stoiberite (V2Cu5O10), gap: HSE06, wavelength: 589, thickness: 30; r2SCAN+U with independent particles and HSE06's gap; spread of the onset of absorption between polarisations 0.20 eV; absorption coefficient at 589 nm 0.00 per μm; limiting solar efficiency of a film 30 nm thick 1.42 %; electronic permittivity by independent particles 4.98; Abbe number 12.1
sodium neodymium selenide (NaNd5Se8) (space group I-4, No. 82); r2SCAN with independent particles and HSE06's gap; spread of the onset of absorption between polarisations 0.12 eV; electronic permittivity by independent particles 8.05; limiting solar efficiency of a film 500 nm thick 11.4 %; absorption coefficient at 589 nm 0.00 per μm
SbSiTe3 (space group R-3, No. 148); r2SCAN+D4 with independent particles and HSE06's gap; spread of the onset of absorption between polarisations 0.20 eV; limiting solar efficiency of a film 500 nm thick 25.4 %; electronic permittivity by independent particles 15.90; absorption coefficient at 589 nm 35.99 per μm
orthorhombic zirconium(IV) nitride; r2SCAN with independent particles and HSE06's gap; spread of the onset of absorption between polarisations 0.23 eV; electronic permittivity by independent particles 8.79; limiting solar efficiency of a film 500 nm thick 16.9 %; absorption coefficient at 589 nm 0.22 per μm
chalcopyrite-ordered Ga2SbAs, gap: HSE06, wavelength: 589, thickness: 500; r2SCAN with independent particles and HSE06's gap; spread of the onset of absorption between polarisations 0.04 eV; absorption coefficient at 589 nm 5.76 per μm; limiting solar efficiency of a film 500 nm thick 29.2 %; electronic permittivity by independent particles 12.02
ZnCu2GeSe2S2 (space group Pmn21, No. 31); r2SCAN with independent particles and HSE06's gap; spread of the onset of absorption between polarisations 0.23 eV; electronic permittivity by independent particles 7.64; limiting solar efficiency of a film 500 nm thick 28.1 %; absorption coefficient at 589 nm 5.18 per μm
Ba4SbCl5 (space group Immm, No. 71), gap: own, wavelength: 2000, thickness: 500; r2SCAN with independent particles and HSEsol's gap; spread of the onset of absorption between polarisations 0.93 eV; absorption coefficient at 2000 nm 0.00 per μm; limiting solar efficiency of a film 500 nm thick 25.5 %; electronic permittivity by independent particles 4.08
copper indium selenide (CuIn3Se5) (space group P1, No. 1); r2SCAN with independent particles and HSE06's gap; spread of the onset of absorption between polarisations 0.24 eV; electronic permittivity by independent particles 7.71; limiting solar efficiency of a film 500 nm thick 30.5 %; absorption coefficient at 589 nm 6.06 per μm
calcium bismuth tantalum oxide (CaBiTaO5) (space group P21, No. 4), gap: HSE06, wavelength: 589, thickness: 500; r2SCAN with independent particles and HSE06's gap; spread of the onset of absorption between polarisations 0.13 eV; absorption coefficient at 589 nm 0.00 per μm; limiting solar efficiency of a film 500 nm thick 0.0 %; electronic permittivity by independent particles 4.60; Abbe number 25.7
copper iron oxide (CuFeO3) (space group R-3, No. 148), gap: HSE06, wavelength: 589, thickness: 500; r2SCAN+U with independent particles and HSE06's gap; spread of the onset of absorption between polarisations 0.03 eV; absorption coefficient at 589 nm 26.77 per μm; limiting solar efficiency of a film 500 nm thick 25.1 %; electronic permittivity by independent particles 9.92
BeAg2SiTe4 (space group I-42m, No. 121), gap: HSE06, wavelength: 589, thickness: 500; r2SCAN with independent particles and HSE06's gap; spread of the onset of absorption between polarisations 0.45 eV; absorption coefficient at 589 nm 6.04 per μm; limiting solar efficiency of a film 500 nm thick 23.8 %; electronic permittivity by independent particles 8.76
MoRbBr3Cl3 (space group Cm, No. 8); r2SCAN+U+rVV10 with independent particles and r2SCAN+U+rVV10's gap; spread of the onset of absorption between polarisations 0.23 eV; electronic permittivity by independent particles 6.56